A Zn atom (bonded to 4 O; 2.77 Å from the defect) at interstitial H (charge +1; as a hydroxyl; nearest metals Zn at 2.2 Å, Zn at 2.4 Å, Ga at 2.4 Å, In at 2.7 Å and Zn at 2.8 Å) in amorphous oxide with a metal composition of In:Ga:Zn = 1:3:6 was studied in r2SCAN (remark: such values missed their lab check; a learned potential made the glass), where its C_Q (e²qQ/h) of ⁶⁷Zn equals -15.2 MHz and its electric field gradient asymmetry parameter equals 0.80.
Within HSE06, vanadium (V, which isn't a vacancy) on In's site in bixbyite In2O3 (Ia-3) (charge +1, spin 1/2, on the In site with 6 O at a mean 2.19 Å, about C2 symmetry, nucleus: In with 6 O at 2.17 to 2.27 Å, 3.78 Å from the atom with the most spin, mean of 2 alike) (remark: rough, as it's sensitive to the k-mesh; the isotropic part lacks core polarization) is found to have an A(¹¹⁵In) principal value (smallest in magnitude) of 7.27 MHz, an intermediate-magnitude principal value of the ¹¹⁵In hyperfine tensor of 7.48 MHz and a ¹¹⁵In HFC tensor principal value of greatest magnitude of 8.87 MHz.
amorphous indium zinc oxide (In:Zn = 2:1 in atomic ratio) with interstitial oxygen (at a site where it rests at charge 0 as a peroxide ion, with O bonded to In at 2.26 Å, In at 2.31 Å, In at 2.34 Å, and O bonded to In at 2.22 Å, In at 2.33 Å, Zn at 2.47 Å, Fermi level at the conduction band minimum, against ½O2) was studied in r2SCAN (remark: a learned potential made the glass; not checked against measurements, and a related check on crystals missed; one site in one model; includes a lasting rearrangement of the glass), where its formation energy in charge state -2 equals -0.70 eV.
Within r2SCAN+rVV10 with PBEsol's Born charges and ε∞, perovskite-type BaZrO3 in which hafnium replaces 4 of the zirconium atoms in 8 formula units (one quasi-random cell, stress-free, space group P42/mmc, pseudocubic axes a ≤ b ≤ c, single domain at 0 K and fixed strain) (remark: this method missed its lab check) is found to have an average static permittivity ⟨ε_s⟩ of 41.4, a static dielectric constant along a of 41.4, a static permittivity ε_b of 41.4 and a static k value in the c direction of 41.5.
Within RPBE ΔSCF on r2SCAN+rVV10 geometries, a W atom (bonded to 4 N, and to 2 Si of the surface) of intact adsorbed W(NtBu)2(NMe2)2 on bare C54-TiSi2(001) (coverage 0.64 per nm²) (remark: its lab check passed, but had no case like this; the thin slab distorts; the surface is metastable, as it has a lower form; partly dissociated, with a bond stretched by over 18%; its calibration, in a metal, may not carry over; a bond of the surface opens; less sure for a transition metal in a compound) is found to have a binding energy of the W 4f7/2 photoemission line (zero at the Fermi level, calibrated using one measured line) of 31.98 eV.
Within r2SCAN, Ni_La in A-lanthanum oxide (net spin 3 μB at charge 0 and 2 μB at charge -1) (remark: such values missed their lab check) is found to have a Franck–Condon energy E_FC in final charge state 0, from the ground-state geometry of initial charge state -1 of 1.06 eV, a Huang–Rhys factor S for relaxation in charge state 0 from the geometry of charge state -1 of 24, an effective phonon frequency ħΩ for charge state 0 in the 0/-1 configuration coordinate diagram of 39 meV, a Franck–Condon energy E_FC in final charge state -1, from the ground-state geometry of initial charge state 0 of 1.14 eV, a Huang–Rhys factor S for relaxation in charge state -1 from the geometry of charge state 0 of 28 and an effective phonon frequency ħΩ for charge state -1 in the 0/-1 configuration coordinate diagram of 36 meV.
Within LDA, antipolar orthorhombic (Pbca) ZrO2 with N on 1.56% of the anion sites and Cl on 1.56% of the anion sites (stress-free, Zr32O62NCl cell) (remark: not checked against measurements) is found to have a relative energy with respect to the ferroelectric Pca2_1 phase of -13.8 meV per formula unit.
The Si_Ge-H_i complex in Ge (germanium) (in its lowest form at each charge) was studied in DD-r2SCAN, where its trap level E_t − E_v (+/-) equals 0.22 eV, its pressure dependence of the (+1/-1) level above E_V, d(E_T − E_V)/dP equals -28 meV/GPa and its d[E_C − ε(+1/-1)]/dP equals 76 meV/GPa.
Within PBE0-D3(BJ) on r2SCAN+rVV10 geometries, amorphous GeO2 (over 5 cells of 108 atoms) (remark: a learned potential made the glass) is found to have a calculated median energy gap at the Gamma point, counting tail states of 5.77 eV.
a free-standing (101) slab of tetragonal (P42/nmc) ZrO2 with 6 cation layers (indexed on a 3.6 × 3.6 × 5.2 Å cell, bare, doped with 1 Hf for Zr per 45 Å² cell, dopants in the second cation layer) was studied in r2SCAN+rVV10 (remark: not checked against measurements), where its solution energy (taking up monoclinic HfO2 and giving off monoclinic ZrO2) equals 0.066 eV per Hf and its ΔE_vac(doped) − ΔE_vac(undoped) with ΔE_vac taken as dopant-side face minus far face equals 0.01 eV.
the polar orthorhombic Pca21 phase of HfO2 with sulfur on 1.56% of the anion sites (stress-free, Hf32O63S cell, uniform polarization reversal with the polar and spacer layers swapping roles) was studied in r2SCAN+rVV10, where its mean anion displacement relative to the cations equals 0.574 angstrom and its effective anion charge averaged over the switching path equals -1.94 e.
The Cu_Zn-Mg_Zn complex in ZnO (zinc oxide) (charge 0, spin 1/2, about C1 symmetry, nucleus: O with 3 Zn at 1.96 Å and 1 Cu at 2.04 Å, 2.04 Å from the atom with the most spin) was studied in r2SCAN on HSE06 geometries, where its nuclear quadrupole coupling constant of ¹⁷O equals 0.94 MHz and its ∫(ρ↑ − ρ↓) dV over the atom's Voronoi cell equals 0.024 electrons.